HISS gives oxygen vacancy near the a-HfO₂/a-InGaZnO₄ interface (1.9 Å into the amorphous HfO2 from interface 1) (remark: one site in one model; shallow levels aren't counted; includes a wider rearrangement of the stack; a lower structure may be missing) a stable charge across the gap of amorphous InGaZnO4 of 2 e.

r2SCAN-D4//ωB97X-D3(BJ) gives the gas-phase ion-pair formation e⁻ + MoOCl(NMe2) → MoCl(NMe2)⁺ + O⁻ + e⁻ (remark: not checked against measurements; a ground state's spin is unsure) a thermochemical threshold energy at 0 K of 11.94 eV.

HISS predicts that F incorporated on the O sublattice (F_{O}) in polar orthorhombic HfO₂ (Pca2₁, no. 29) (on the O site with 3 Hf neighbours at a mean 2.10 Å, net spin 0 μB at charge +1 and 1 μB at charge 0) (remark: one charge is never the lowest (negative U)) has a mass-weighted displacement ΔQ between the charge states (+1/0) of 2.96 amu^½ Å and a largest displacement of an atom between the charge states (+1/0) of 0.23 Å.

HISS gives a near-interfacial As DB site (backed by one In and two Ga) with hydrogen added to it in the Al₂O₃/In₀.₅Ga₀.₅As(110) heterostructure (1.0 Å into the In0.5Ga0.5As from interface 2, the lower (110) face of In0.5Ga0.5As against Al2O3) (remark: one site in one model; a lower structure may be missing; not checked against measurements) a passivation reaction energy (negative if exothermic) exchanging atoms with H2 molecules (Fermi level at mid-gap of In0.5Ga0.5As) of 0.13 eV.

r2SCAN predicts that the Mo-Mo contact between bcc (110) faces with interfacial O at 28.5 at/nm² (listed from the bottom up, close-packed rows parallel) (remark: an idealized interface; a lower structure may exist) has a net Bader charge per area of the O of -31.5 e/nm².

scalar-relativistic MP2 gives an isolated Si⁰–Au⁰ atom pair (lowest electronic state found, relative to the separate atoms) (remark: not checked against measurements) an interaction energy (1.1 Å apart) of 78.81 eV, an interaction energy (1.2 Å apart) of 48.82 eV, an interaction energy (1.3 Å apart) of 29.72 eV, an interaction energy (1.4 Å apart) of 17.53 eV, an interaction energy (1.5 Å apart) of 9.641 eV and an interaction energy (1.6 Å apart) of 4.523 eV.

ωB97M-V//r2SCAN+rVV10 gives RuCp2 adsorbed on hydroxylated β-Ga2O3(010), with 5.8 terminal OH and 5.8 bridging OH per nm² (coverage 0.73 per nm², intact) (remark: not checked against measurements) an adsorption energy (negative if bound) of -0.95 eV.

transition-state theory on rev-vdW-DF2//r2SCAN+rVV10 gives the reaction PH2(tBu) → C4H10P* + H* (by P-H scission, with the H going to the surface's O; PH2(tBu) = (tert-butyl)phosphine) on amorphous Al₂O₃ with 7.2 OH/nm² (1.11 nm² cell, gas at 10 Pa) (remark: this method missed its lab check on sticking probabilities; a lower path may exist; one patch of a glass that a learned potential made; the slab has a lower form) a Arrhenius activation energy of the reaction from the adsorbed state (250 °C) of 1.61 eV, a log10 of the rate constant of the reaction from the adsorbed state in s⁻¹ (250 °C) of -2.4, a log10 of the reverse rate constant in s⁻¹ (250 °C) of 8.7 and a log10 of the forward rate per site in s⁻¹, ignoring the reverse reaction (250 °C) of -8.2.

r2SCAN-D4//ωB97X-D3(BJ) gives the gas-phase dissociative ionization e⁻ + InCl2(OtBu) → InCl2⁺ + OtBu + 2 e⁻ (remark: not checked against measurements) a thermochemical threshold energy at 0 K of 11.06 eV.

r2SCAN+rVV10 predicts that a 5-atom W cluster on a free monolayer of MoS2, with one top S in 16 missing (lowest form found, unreacted with the surface) (remark: this method missed its lab check; rests on an intact structure that is metastable against reacting with the surface) has an energy per atom relative to the bulk metal of 2.87 eV and a binding energy per atom against free atoms (positive if bound) of 5.48 eV.

r2SCAN+rVV10 gives a neutral P atom on Si's site in Si(001) surface with a 2×1 surface unit cell and Cl termination (2.36 nm² cell) (remark: this method missed its lab check) a segregation energy from the ninth atomic layer to the top atomic layer (negative if favourable) of 0.79 eV, a segregation energy from the ninth atomic layer to the second atomic layer (negative if favourable) of -0.11 eV, a segregation energy from the ninth atomic layer to the third atomic layer (between the dimer rows) (negative if favourable) of 0.21 eV, a segregation energy from the ninth atomic layer to the third atomic layer (under a dimer row) (negative if favourable) of -0.16 eV, a segregation energy from the ninth atomic layer to the fourth atomic layer (between the dimer rows) (negative if favourable) of 0.13 eV and a segregation energy from the ninth atomic layer to the fourth atomic layer (under a dimer row) (negative if favourable) of -0.11 eV.

CCSD(T)//ωB97X-D3(BJ) gives the electron-attachment-induced cleavage of vapor-phase RhHF₂ into neutral RhHF and the atomic fluorine anion (remark: not checked against measurements) a thermochemical threshold energy at 0 K of 0.62 eV.

DD-PBE0 on HSE06 geometries predicts that the vacancy-F pair (V_{Si}–F_{O}) in Si₂N₂O (Cmc2₁, no. 36) (charge -1, spin 1, about C1 symmetry, nucleus: Si with 1 O at 1.62 Å and 3 N at 1.68 to 1.74 Å, 1.68 Å from the atom with the most spin) (remark: the isotropic part lacks core polarization) has an isotropic ²⁹Si hyperfine coupling a of 16.2 MHz and an axial ²⁹Si hyperfine coupling b (A∥ = a + 2b) of -1.38 MHz.

r2SCAN gives interstitial Mo in NiSi (Pnma) (remark: not checked against measurements; it pushes an atom of Ni off its site) a solution energy (against bulk Mo) of 2.12 eV.

rev-vdW-DF2 gives the reaction Rh(Me-amd)(CO)2(g) + 4 H2O(g) → Rh(s) + 2 CO2(g) + 2 HCN(g) + 2 CO(g) + 15/2 H2(g) (Me-amd: N,N'-dimethylacetamidinate) (remark: this method missed its lab check, putting depositions too far uphill) an electronic reaction energy of 6.73 eV, a reaction free energy with each gas at 1 bar (200 °C) of 0.03 eV, a reaction free energy with each gas at 1 bar (300 °C) of -1.02 eV and a reaction free energy with each gas at 1 bar (400 °C) of -2.09 eV.

PBEsol gives hcp Re (101̄2)[12̄10] symmetric tilt grain boundary (remark: the same calculation in r2SCAN missed its lab check) a grain boundary energy of 0.707 J/m².

RPBE//rev-vdW-DF2 gives Ta(CO)/Al₃Ta(110) (Al-terminated) (remark: the same calculation in rev-vdW-DF2 missed its lab check) a formation energy (against Ta(s), CH4(g), H2O(g) and H2(g)) of 3.05 eV.

r2SCAN+rVV10 predicts that GaMe3 adsorbed on bare W(110) (coverage 0.88 per nm², intact) (remark: this method missed its lab check; at best metastable, as a reacted form is lower in r2SCAN+rVV10) has an adsorption energy (negative if bound) of -2.04 eV.

r2SCAN+rVV10 gives zinc blende Al0.75Sc0.25N with Si on 18.8% of the cation sites and compensating vacancies on 6.25% of the cation sites (stress-free, one quasi-random Al24Sc12Si9N48 cell) an effective coordination number of N of 3.3 and a mean bond length of N of 1.874 Å.

HSE06 on r2SCAN geometries gives an O atom (neighbours Zn at 1.95 Å (which has 4 O), Zn at 2.02 Å (3 O), In at 2.08 Å (6 O), Zn at 2.09 Å (5 O); 2.64 Å from the defect) at an O vacancy holding two H (charge 0; as two H on metals; the missing O was bonded to 1 Ga and 3 Zn; nearest metals Ga at 1.8 Å, Zn at 2.0 Å, Zn at 2.2 Å, Zn at 2.2 Å and Ga at 3.0 Å) in amorphous In-Ga-Zn oxide (In:Ga:Zn = 1:3:2) (remark: such values missed their lab check; a learned potential made the glass) a quadrupole coupling C_Q of ¹⁷O of 2.78 MHz and a field-gradient asymmetry η of 0.74.

HSE06 on r2SCAN geometries predicts that a Ga atom (bonded to 4 O; 3.97 Å from the defect) (the higher in coupling of 2 such) at interstitial H (charge -1; as H on metal; nearest metals Zn at 1.6 Å, In at 1.8 Å, Ga at 2.5 Å, Zn at 3.0 Å and In at 3.2 Å) in InGaZnO₄ quenched into the amorphous state at 270 K ps⁻¹ (remark: such values missed their lab check; a learned potential made the glass; usually not the lowest form at this charge) has a quadrupole coupling C_Q of ⁷¹Ga of 18.4 MHz.

r2SCAN + Boltzmann transport with a constant mean free path gives AuCd-type PtMo (r2SCAN structure, axes b < a < c) (remark: this method missed its lab check; so anisotropic that a polycrystal's value can lie far from the mean) an ordinary weak-field Hall coefficient at 295 K (negative if electron-like) (field along a) of 1.58 ×10⁻¹⁰ m³/C, an ordinary weak-field Hall coefficient at 295 K (negative if electron-like) (field along b) of 2.10 ×10⁻¹⁰ m³/C, an ordinary weak-field Hall coefficient at 295 K (negative if electron-like) (field along c) of 0.599 ×10⁻¹⁰ m³/C and an ordinary weak-field Hall coefficient at 295 K (negative if electron-like) (averaged over directions) of 1.43 ×10⁻¹⁰ m³/C.

rev-vdW-DF2 gives RuO₄ adsorbed on Ru(0001) bearing a monolayer H overlayer in fcc hollows (coverage 0.99 per nm², intact) (remark: not checked against measurements; at best metastable, as a reacted form is lower in r2SCAN+rVV10) an adsorption energy (negative if bound) of -0.61 eV.

LAK on r2SCAN geometries predicts that an In atom (bonded to 5 O at 2.10 to 2.19 Å) in amorphous InGaZnO_x (In/Ga/Zn molar ratio 1/1/2) (defect-free, quenched sample 3) (remark: such values missed their lab check, which had only other elements; a learned potential made the glass) has a quadrupole coupling C_Q of ¹¹⁵In of 178 MHz.

PBE0-D3(BJ)//ωB97X-D3(BJ) gives gaseous SiMe(NC4H8) (name: methyl(pyrrolidino)silicon) (remark: not checked against measurements) a vertical ionization energy of 7.68 eV and an adiabatic ionization energy of 7.27 eV.

B2GP-PLYP-D3(BJ)//ωB97X-D3(BJ) gives the process C₅F₁₂(g) + e⁻ → CF₃CFCF₂CF₂CF₃⁺(g, rearranged) + F(g) + 2e⁻ (parent molecule: perfluoropentane) (remark: this method's mean absolute error is over its lab check's limit) a thermochemical threshold energy at 0 K of 14.09 eV.

r2SCAN gives Mo hopping between interstitial positions in AlN (path: the lowest for long-range travel within one plane, charge +2) (remark: the supercell may bias an open shell's anisotropy; not checked against measurements) a migration barrier at a hydrostatic volume change of -1.5% of 2.272 eV, a migration barrier at a hydrostatic volume change of +1.5% of 2.254 eV, a migration barrier at -2% biaxial strain in the (001) plane of 2.118 eV, a migration barrier at +2% biaxial strain in the (001) plane of 2.405 eV, a migration barrier at -1% strain under uniaxial stress along [100] in the most favourable orientation of 2.235 eV and a migration barrier at +1% strain under uniaxial stress along [100] in the most favourable orientation of 2.293 eV.

r2SCAN+rVV10 predicts that an O atom (bonded to C, and to Al of the surface; one of 2 alike) of intact adsorbed Mo(CO)6 on NiAl(110) (clean surface) (coverage 1.08 per nm²) (remark: at best metastable, as a reacted form is lower) has a bond length O-C of 1.24 Å, a bond length O-Al (to the surface) of 1.98 Å and a height above the adsorbate-free surface's top heavy atom of 2.0 Å.

harmonic transition-state theory on rev-vdW-DF2 gives Ir(C₂H₄)₂(acac)* → Ir(C₂H₄)₂* + acac* on Ir(111) (acac: acetylacetonate) (remark: this method missed its lab check on barriers; it probably has a faster way to split; DFT didn't follow the whole path) a log10 of the forward rate constant in s⁻¹ (200 °C) of 8.9, a log10 of the forward rate constant in s⁻¹ (300 °C) of 9.6, a log10 of the forward rate constant in s⁻¹ (400 °C) of 10.2, a log10 of the backward rate constant in s⁻¹ (300 °C, per site at unit coverages) of 3.5 and a log10 of the reaction probability per collision from the gas (300 °C) of 0.0.

r2SCAN predicts that a-In-Ga-Zn-O (In:Ga:Zn = 2:2:1) containing an H_i defect (168-atom sample no. 2) (remark: a learned potential made the glass; not checked against measurements) has a mean energy over all O sites, relative to the most stable form found (charge +1) of 0.91 eV and a standard deviation of the energy over all O sites (charge +1) of 0.38 eV.

HSE06 on r2SCAN geometries predicts that an In atom (bonded to 5 O; 3.79 Å from the defect) at interstitial H (charge -1; as H on metal; nearest metals In at 1.8 Å, In at 1.9 Å, In at 2.8 Å, In at 2.9 Å and In at 3.5 Å) in In₂O₃ in the amorphous phase (remark: such values missed their lab check, which had only other elements; a learned potential made the glass; usually not the lowest form at this charge) has a quadrupole coupling C_Q of ¹¹⁵In of 98 MHz.

r2SCAN+rVV10 predicts that Al₀.₇₅Sc₀.₂₅N (wurtzite), Ga content 16.7% of cation sites ((0001) film at -2% biaxial strain, one quasi-random Al28Sc12Ga8N48 cell, single domain) (remark: not checked against measurements) has an elastic constant C11 of 347 GPa, an elastic constant C12 of 166 GPa, an elastic constant C13 of 132 GPa, an elastic constant C33 of 311 GPa and an elastic constant C44 of 87 GPa.